Simulation summary

compound & case & method & remark & result \\
\hline
W (110), bare & reaction CH3S* → CH3* + S* at a full inhibitor layer of methanethiol (bound by MeSH → CH3S* + ½ H2; 8.1 per nm²), simulation cell cross-section 1.48 nm² & transition-state theory on r²SCAN+rVV10 & this method missed its lab check on layers' densities and losses; a higher saddle may lie on the way; other bonds change too; the products may lie far above their lowest places & log10 of the reverse rate constant in s⁻¹ at 250 °C 6.9 \\
bare TiN(100) & reaction MoCl5 → MoCl4* + Cl* at a full inhibitor layer of 1,2,4-triazole (bound by triazole → C2H2N3* + ½ H2; 5.6 per nm²), less one molecule per cell,, 1.78 nm² cell, gas at 10 Pa & transition-state theory on rev-vdW-DF2//r²SCAN+rVV10 & not checked against measurements; from a constrained structure, not a true saddle; its electronic state is in doubt; with estimated vibrations & log10 of the reverse rate constant in s⁻¹ at 400 °C 12.0 \\
Ru (0001), bare & reaction RuO4 → RuO3* + O* at a full inhibitor layer of butyl(dimethylamino)dimethylsilane (bound by SiMe2(nBu)(NMe2) → SiC8H20N* + ½ H2; 1.9 per nm²), less one molecule per cell,, lateral cell area 1.57 nm², under 10 Pa of gas & transition-state theory on optB88-vdW//r²SCAN+rVV10 & not checked against measurements; an unconfirmed saddle; its electronic state is in doubt; with estimated vibrations & log10 of the reverse rate constant in s⁻¹ at 250 °C 11.2 \\
amorphous HfO2 slab terminated by 6.7 F per nm² & reaction F* + BuSH → SBu* + HF (BuSH = butanethiol), lateral cell area 1.19 nm², under 10 Pa of gas & transition-state theory on HSE06-D3(BJ)//r²SCAN+rVV10 & r2SCAN+rVV10 missed its lab check on sticking probabilities; one patch of a glass that a learned potential made; other bonds change too; the slab has a lower form & log10 of the reverse rate constant in s⁻¹ at 250 °C 6.9 \\